Hf2MnPd9 [P4/mmm], Nb-on-Hf substitution (NbHf), site fraction 1/4; PET-OMat-S (machine-learned potential); ΔE_sub 1.83 eV
Fe3Al2Si3 [P-1], Ta-on-Fe substitution (TaFe) (12-fold site), site fraction 1/12; MACE-MPA-0 (machine-learned potential); ΔE_sub 2.37 eV
HfPd3 [Pm-3m], Zr-on-Hf substitution (ZrHf), site fraction 1/8; HSE; ΔE_sub 0.21 eV
TaNiGa [P31m], Sn substituting for Ga, 1 in 9; GGA-PBEsol; ΔE_sub 1.06 eV
Nb3Rh [Pm-3n], Sn substituting for Rh, 1 in 8; HSE; ΔE_sub 1.16 eV
Fe5B2Si [Fmmm], Ge-on-Si substitution (GeSi), site fraction 1/4; MACE-MPA-0 (machine-learned potential); ΔE_sub 1.00 eV
Na2RaAs2 [I4/mmm], Si-on-As substitution (SiAs), site fraction 1/18; r²SCAN; ΔE_sub 1.88 eV
MgTiCu4In2 [P4/mmm], Hf substituting for Ti, 1 in 4; HSE (remark: doubtful: it includes the strain energy of another functional's geometry); ΔE_sub -0.18 eV
Ca2ZrO4 [Pbam], P-on-O substitution (PO) (5-fold site), site fraction 1/16; SevenNet-l3i5 (machine-learned potential); ΔE_sub 6.74 eV
MnFe2Si [Fm-3m], Pb substituting for Mn, 1 in 8; PET-OMat-S (machine-learned potential); ΔE_sub 4.19 eV
Sr3GaSb3 [P2_1/c], Zn-on-Ga substitution (ZnGa) (site 1 of 2), site fraction 1/8; MACE-MPA-0 (machine-learned potential); ΔE_sub 0.00 eV
rock salt CdO, Pb-on-Cd substitution (PbCd), site fraction 1/16; r2SCAN-L (remark: doubtful: it includes the strain energy of another functional's geometry); ΔE_sub 0.50 eV
HfTi4NbN6 [Pm], Sn-on-Ti substitution (SnTi) (site 4 of 4), site fraction 1/8; HSE; ΔE_sub 6.88 eV
CaTl2O4 [Cmcm], Pb-on-Tl substitution (PbTl), site fraction 1/12; HSE (remark: doubtful: it includes the strain energy of another functional's geometry); ΔE_sub -0.37 eV
monoclinic Pt3Si, Al-on-Si substitution (AlSi), site fraction 1/8; vdW-DF3-opt1 (remark: doubtful: it includes the strain energy of another functional's geometry); ΔE_sub -0.67 eV
Sc4Sb2AsTe [P2/m], W substituting for Sc (next to 2 As, 3 Sb and 1 Te), 1 in 16; PET-OMat-S (machine-learned potential); ΔE_sub 4.39 eV
NbW2MoTe8 [Pmm2], Sb substituting for Te (next to 1 Nb and 2 W), 1 in 16; SCAN (remark: doubtful: it includes the strain energy of another functional's geometry); ΔE_sub 1.07 eV
Ge3Sb2SeTe5 [P1], Al-on-Ge substitution (AlGe) (site 2 of 3), site fraction 1/9; HSE (remark: doubtful: it includes the strain energy of another functional's geometry); ΔE_sub -0.46 eV
B11 TiAu [P4/nmm], Re substituting for Au, 1 in 16; r²SCAN; ΔE_sub 1.73 eV
WC-type MoC, B-on-C substitution (BC), site fraction 1/18; r2SCAN+SOC; ΔE_sub 0.72 eV
TaNbWAl9 [Fmm2], Zn substituting for Al (next to 8 Al, 2 Nb, 1 Ta and 1 W), 1 in 27; r2SCAN-L (remark: doubtful: it includes the strain energy of another functional's geometry); ΔE_sub -0.10 eV
ordered Sr0.25Ca0.75Cu [P3m1], Ni-on-Cu substitution (NiCu) (site 2 of 4), site fraction 1/16; r2SCAN+rVV10 (remark: doubtful: it includes the strain energy of another functional's geometry); ΔE_sub 0.05 eV
MgZn3S2Se2 [P3m1], Te substituting for S (site 2 of 4), 1 in 12; SG4 (remark: doubtful: it includes the strain energy of another functional's geometry); ΔE_sub 0.81 eV
Ti3Ta3Si4 [C2], Sb-on-Si substitution (SbSi) (site 3 of 3), site fraction 1/12; GGA-PBEsol; ΔE_sub 2.09 eV